Simulation summary

Calculations on an O atom (bonded to 2 In and 1 Ga; 3.29 Å from the defect) at interstitial H (charge +1; as a hydroxyl; nearest metals Ga at 2.2 Å, Zn at 2.4 Å, Zn at 2.4 Å, Zn at 2.5 Å and In at 2.7 Å) in amorphous InGaZnO4 generated with a cooling rate of 3 K/ps with r2SCAN (remark: not checked against measurements; a learned potential made the glass; without the cell's charged background, about 0.2 eV higher per unit of positive charge; with the core hole its sign may differ) yield an initial-state oxygen 1s core-electron binding energy minus its mean value in the film without defects of -0.06 eV and an O 1s binding energy shift in the initial-state approximation, relative to the same atom without the defect of 0.16 eV. Calculations on Cu on Mg's site in MgO [Fm-3m] (net spin 2 μB at charge +1 and 1 μB at charge 0) with r2SCAN (remark: this method missed its lab check) yield a (0/+1) donor level above the valence band of 1.18 eV and a (0/+1) donor level below the conduction band of 4.52 eV. Calculations on Pd_Li in rhombohedral lithium niobate [R3c] (chemical potentials referenced to the elemental phases) with r2SCAN with HSE06 band edges (remark: not checked against measurements) yield a formation energy ΔEf with the Fermi level at the center of the bandgap of 4.05 eV and a thermodynamically stable charge state at EF = E_VBM + Eg/2 of 3 e. With HSE06 on r2SCAN+rVV10 geometries, we obtain for N,F-codoped polar orthorhombic Hf0.5Zr0.5O2 (Pca2_1) with N on 3.12% and F on 3.12% of the anion sites (zero pressure, single Hf16Zr16O60N2F2 SQS realization, lowest switching path found with all atoms free to move independently, 32 f.u.) (remark: not checked against measurements) an activation barrier for ferroelectric switching of 68.0 meV per formula unit. Calculations on the reaction Ru(C2H5)Cp(CO)2* → Ru(C2H5)(CO)2* + (Cp)* on Ru(0001) precovered with 7.5 NH per nm² (cell cross-section 1.59 nm^2) with optB88-vdW//rev-vdW-DF2 (remark: the same calculation in rev-vdW-DF2 missed its lab check on clean surfaces' barriers; the layer has a lower arrangement that the search missed) yield a barrier height from the adsorbed reactant to the transition state of 1.81 eV. Calculations on the band of the C-C stretch of CH3 bonded to C (mixed with the antisymmetric deformation of CH3 bonded to C; one mode per cell) at the reacting site after the step Pt(MeCp)Me3 → Pt(MeCp)Me2* + Me* on bare iridium (111) substrate (supercell cross-section 1.0 nm²) with rev-vdW-DF2 (remark: not checked against measurements; other bonds also changed, which the equation doesn't show; the product may have lower forms) yield a per-cell infrared absorption intensity for light polarized normal to the surface of 6.0 km/mol. Calculations on a Zn atom (bonded to 3 O; to 4 O without the defect; 3.14 Å from the defect) at an O vacancy holding one H (charge -1; as H on metal; the missing O was bonded to 1 Ga and 2 Zn; nearest metals Ga at 1.5 Å, Zn at 1.5 Å, Zn at 1.9 Å, Zn at 3.1 Å and Zn at 3.2 Å) in a-Ga-Zn-O (cation ratio Ga:Zn = 1:5) with r2SCAN (remark: such values missed their lab check; a learned potential made the glass; it may ionize in a larger cell; metals trap two of the electrons, and in HSE06 such forms are almost never as stable as charge +1) yield a ⁶⁷Zn quadrupole coupling C_Q (eQV_zz/h) of 47.1 MHz and a quadrupolar asymmetry parameter ηQ of 0.51. Calculations on β-Si3N4(10-10) (4.5 NH2 nm⁻², 4.5 NH nm⁻²) covered with 1.5 nm⁻² of adsorbed HF (1.32 nm^2 surface supercell) with r2SCAN+rVV10 (remark: from a provisional projection) yield a mean H-N ICOHP for added H bonded to 1 N of -9.07 eV and a mean H-N bond order (ICOBI) for added H bonded to 1 N of 0.87. Calculations on a loss peak (mostly the O-H stretch of weakly hydrogen-bonded OH bonded to Si) in the infrared difference spectrum (after less before, reacting groups only, field normal to the surface, 20 cm-1 line width) of the step O-H* + O-HfI3* → (O)2HfI2* + HI (earlier: HfI4 binds at O-H and loses I as HI) on a-SiO2 (4.1 OH/nm²) (supercell cross-section 1.5 nm²) with r2SCAN+rVV10 (remark: not checked against measurements; one small patch, and a learned potential made the glass; the product may have lower forms) yield an IR band strength lost per cell, taken as that of one line with the same peak amplitude of 140 km/mol. With LAK on r2SCAN geometries, we obtain for an O atom (bonded to 3 In; 2.93 Å from the defect) at an O vacancy with one H 2.1 Å away (charge -1; as H on metal; the missing O was bonded to 3 In and 1 Zn; the metals nearest to the vacant site are In at 1.6 Å, In at 1.8 Å, Zn at 2.4 Å, In at 2.8 Å and In at 3.5 Å) in amorphous InGaZnO_x (In/Ga/Zn molar ratio 10/1/1) (remark: such values missed their lab check; a learned potential made the glass; it may ionize in a larger cell; metals trap two of the electrons, and in HSE06 such forms are almost never as stable as charge +1; the sign means little, as η is near 1) a ¹⁷O QCC (C_Q) of 2.85 MHz. Calculations on (C_O + F) near the a-SiO2/a-InGaZnO4 interface (model 2) (in the amorphous InGaZnO4, 1.9 Å away from interface 1) with r2SCAN (remark: one site in one model; a metastable level in HSE06; the glass itself may hold the carrier; includes a wider rearrangement of the stack; its depth differs with its charge; the same calculation in HSE06 missed its lab check) yield a thermodynamic charge-state transition energy (+2/+1) measured from the valence band top of amorphous InGaZnO4 of 1.20 eV. Calculations on K_W in cubic WN (tungsten mononitride) [Pm-3m] (chemical potentials bounded by the elemental phases or spontaneous vacancy formation, competing compounds not considered) with optB86b-vdW on r2SCAN geometries (remark: not checked against measurements) yield a heat of solution of bulk potassium at the W-rich limit of 7.30 eV and a heat of solution of bulk potassium at the N-rich limit of 6.21 eV.